DFT results

ZrAgSiAs (P4/nmm)
functional: LDA
remark: doubtful: it includes the strain energy of another functional's geometry
formation energy: -0.59 eV/atom

TaZrCN (P4/mmm)
functional: PET-OMat-S (machine-learned potential)
formation energy: -1.17 eV/atom

Nb₅B₂Si T2 phase
functional: SevenNet-l3i5 (machine-learned potential)
formation energy: -0.67 eV/atom

LaIn₂Sn (P4/mmm)
functional: PET-MAD-S 1.6 (machine-learned potential)
formation energy: -0.62 eV/atom

HgClI (P-4m2)
functional: RPBE+D3
remark: doubtful: it includes the strain energy of another functional's geometry
formation energy: -0.44 eV/atom

Cs₄RhAgC₄ (P-3m1)
functional: PBE
formation energy: 0.11 eV/atom

GeTeO4 (Cmmm)
functional: PBEsol
formation energy: -1.24 eV/atom

ordered MoSSe₀.₅Te₀.₅ (P3m1)
functional: PBE
remark: doubtful: it includes the strain energy of another functional's geometry
formation energy: -0.62 eV/atom